Computed values

According to DFT-r2SCAN, an In atom (neighbours O at 2.03, 2.11, 2.13, 2.18 and 2.19 Å; nearest metal Ga at 3.18 Å; 2.44 Å from the defect) at an O vacancy (charge +2; the missing O was bonded to 2 In and 2 Ga; nearest metals Ga at 2.3 Å, In at 2.4 Å, Ga at 2.4 Å, In at 2.4 Å and Ga at 3.3 Å) in amorphous In-Ga oxide (In:Ga = 1:2) (remark: such values missed their lab check, which had only other elements; a learned potential made the glass) has a nuclear quadrupole interaction constant C_Q(¹¹⁵In) of 288 MHz and an electric field gradient asymmetry parameter of 0.79.